Simulation summary

Mn2Pt3Ni3 (space group P4mm, tetragonal) (+2% strain applied along the [100] axis) was studied in MACE-MPA-0 (machine-learned potential), where its energy relative to the unstrained structure equals 3.097 meV per atom and its uniaxial tensile stress (negative in compression) equals 3.716 GPa.

Within GGA-PBEsol, Ba2ZrSnO6 (space group P4/mmm, tetragonal) (-0.5% strain applied along the [100] axis) is found to have an energy relative to the unstrained structure of 0.357 meV per atom and a uniaxial tensile stress (negative in compression) of -1.363 GPa.

Within LDA, rock-salt silver(I) chloride (+2% (001) biaxial strain, out-of-plane dimension fixed) is found to have an energy relative to the unstrained structure of 6.326 meV per atom and a mean in-plane stress σ_∥ (positive = tensile) of 2.623 GPa.

SnGeSi2O8 (space group Imm2) (+1.5% uniaxial strain along [010], other dimensions held) was studied in PET-MAD-S 1.6 (machine-learned potential), where its energy relative to the unstrained structure equals 2.954 meV per atom and its uniaxial tensile stress (negative in compression) equals 6.653 GPa.

GeSi5 (space group I-4m2) (-1.5% biaxial strain in the (110) plane, other dimensions held) was studied in GFN1-xTB (tight binding), where its energy relative to the unstrained structure equals 6.172 meV per atom and its mean in-plane stress σ_∥ (positive = tensile) equals -3.074 GPa.

silicon dioxide (space group C2221, orthorhombic) (biaxially strained by +2% in the (001) plane) was studied in GGA-PBEsol, where its energy relative to the unstrained structure equals 2.415 meV per atom and its mean in-plane stress σ_∥ (positive = tensile) equals 1.360 GPa.

Within CHGNet 0.3.0 (machine-learned potential), MgGa2S2Se2 (space group C2, monoclinic) (biaxially strained by +1.5% in the (001) plane) is found to have an energy relative to the unstrained structure of 1.518 meV per atom and a mean in-plane stress σ_∥ (positive = tensile) of 0.669 GPa.

In2GaAs2Sb (space group Cm, monoclinic) (biaxially strained by +1.6% in the (100) plane) was studied in PET-OMat-S (machine-learned potential), where its energy relative to the unstrained structure equals 4.490 meV per atom and its mean in-plane stress σ_∥ (positive = tensile) equals 1.479 GPa.

Within r²SCAN, PbSnSTe (space group Pmm2, orthorhombic) (biaxially strained by -1% in the (001) plane) is found to have an energy relative to the unstrained structure of 1.700 meV per atom and a mean in-plane stress σ_∥ (positive = tensile) of -0.870 GPa.

Within SevenNet-l3i5 (machine-learned potential), heptascandium decachloride (space group C2/m, monoclinic) (biaxially strained by -1.5% in the (001) plane) is found to have an energy relative to the unstrained structure of 1.586 meV per atom and a mean in-plane stress σ_∥ (positive = tensile) of -0.648 GPa.

Mg14SnSb (space group Amm2) (-1.2% biaxial strain in the (001) plane) was studied in GGA-PBEsol (remark: doubtful), where its energy relative to the unstrained structure equals 1.993 meV per atom.

BiSb3Se3Te3 (space group R3m, rhombohedral) (biaxially strained by -1.5% in the (001) plane) was studied in rev-vdW-DF2, where its energy relative to the unstrained structure equals 3.551 meV per atom and its mean in-plane stress σ_∥ (positive = tensile) equals -1.194 GPa.

Within CHGNet 0.3.0 (machine-learned potential), GeSi3 (space group P3m1) (+2.4% biaxial strain in the (0001) plane) is found to have an energy relative to the unstrained structure of 6.725 meV per atom and a mean in-plane stress σ_∥ (positive = tensile) of 1.857 GPa.

Within GFN1-xTB (tight binding), B20 CoSi (space group P213) (+3% shear strain between [001] and [110]) is found to have an energy relative to the unstrained structure of 2.159 meV per atom and a shear stress τ of 1.975 GPa.

Ge3Si3N8 (space group R3) (+0.75% uniaxial strain along [0001]) was studied in GGA-PBE, where its energy relative to the unstrained structure equals 0.709 meV per atom and its uniaxial tensile stress (negative in compression) equals 3.019 GPa.

ZrCd2 (space group I4/mmm, tetragonal) (biaxially strained by +1.5% in the (001) plane) was studied in PET-OMAD-S (machine-learned potential), where its energy relative to the unstrained structure equals 2.224 meV per atom and its mean in-plane stress σ_∥ (positive = tensile) equals 1.037 GPa.

Within LDA, tetragonal PTO (biaxially strained by +2% in the (001) plane) is found to have an energy relative to the unstrained structure of 7.148 meV per atom and a mean in-plane stress σ_∥ (positive = tensile) of 4.912 GPa.

Within rSCAN, wolframite-type ScNbO4 (space group P2/c) (+2% biaxial strain in the (001) plane) is found to have an energy relative to the unstrained structure of 8.022 meV per atom and a mean in-plane stress σ_∥ (positive = tensile) of 5.659 GPa.

Within vdW-DF-cx, HfTiSi2C4 (space group P3m1) (+3% biaxial strain in the (0001) plane, other dimensions held) is found to have an energy relative to the unstrained structure of 26.86 meV per atom and a mean in-plane stress σ_∥ (positive = tensile) of 11.01 GPa.

MgZnSnO4 (space group Imma, orthorhombic) (biaxially strained by +2% in the (001) plane) was studied in SevenNet-0 (machine-learned potential), where its energy relative to the unstrained structure equals 4.322 meV per atom and its mean in-plane stress σ_∥ (positive = tensile) equals 2.789 GPa.

Within PET-OMAD-S (machine-learned potential), Zr2NbN3 (space group P-3m1) (+3.6% biaxial strain in the (11-20) plane) is found to have an energy relative to the unstrained structure of 38.73 meV per atom and a mean in-plane stress σ_∥ (positive = tensile) of 14.40 GPa.

ordered NiGe0.5Si0.5 (space group Pmc21, orthorhombic) (-1.2% strain applied along the [100] axis) was studied in r²SCAN (remark: doubtful: it includes the strain energy of another functional's geometry), where its energy relative to the unstrained structure equals 0.496 meV per atom.

Within GFN1-xTB (tight binding), Ga2AlAs3 (space group Imm2, orthorhombic) (biaxially strained by -0.8% in the (001) plane) is found to have an energy relative to the unstrained structure of 0.782 meV per atom and a mean in-plane stress σ_∥ (positive = tensile) of -0.690 GPa.

rock-salt lanthanum nitride (space group Fm-3m, cubic) (+1.5% shear, axes [110] and [001]) was studied in PET-OMat-S (machine-learned potential), where its energy relative to the unstrained structure equals 0.899 meV per atom and its shear stress τ equals 1.015 GPa.

Within GGA-PBE, CuPt-type In0.5Al0.5P (biaxially strained by -3% in the (0001) plane) is found to have an energy relative to the unstrained structure of 21.04 meV per atom and a mean in-plane stress σ_∥ (positive = tensile) of -4.951 GPa.

Within Stillinger-Weber (force field), Hg6SeTe5 (space group P3m1, trigonal) (+1.2% shear, axes [1-100] and [0001]) is found to have an energy relative to the unstrained structure of 0.196 meV per atom and a shear stress τ of 0.155 GPa.

ordered Mg1.5Zn1.5Al2N4 (space group C2, monoclinic) (+1.5% strain applied along the [010] axis) was studied in MACE-MPA-0 (machine-learned potential), where its energy relative to the unstrained structure equals 1.279 meV per atom and its uniaxial tensile stress (negative in compression) equals 2.355 GPa.

ordered Cd0.5Zn0.5Se (space group R3m, rhombohedral) (biaxially strained by +2% in the (0001) plane) was studied in PET-OMAD-S+D3(BJ) (machine-learned potential), where its energy relative to the unstrained structure equals 6.024 meV per atom and its mean in-plane stress σ_∥ (positive = tensile) equals 1.940 GPa.

Within MACE-MPA-0 (machine-learned potential), NiFe (space group R-3m, rhombohedral) (-0.5% strain applied along the [0001] axis) is found to have an energy relative to the unstrained structure of 0.273 meV per atom and a uniaxial tensile stress (negative in compression) of -1.533 GPa.

Within PBE+D3(BJ), HfPtSe4 (space group P2/m) (-2.4% biaxial strain in the (100) plane) is found to have an energy relative to the unstrained structure of 9.251 meV per atom and a mean in-plane stress σ_∥ (positive = tensile) of -2.704 GPa.

ordered Sn0.25Ge0.5Si0.25O2 (space group Imm2, orthorhombic) (+3% (100) biaxial strain, out-of-plane dimension fixed) was studied in GGA-PBEsol, where its energy relative to the unstrained structure equals 31.00 meV per atom and its mean in-plane stress σ_∥ (positive = tensile) equals 16.12 GPa.

Within MACE-MPA-0 (machine-learned potential), Co2PtNiSi4 (space group Pm) (+4.5% shear strain between [100] and [010]) is found to have an energy relative to the unstrained structure of 8.653 meV per atom and a shear stress τ of 4.816 GPa.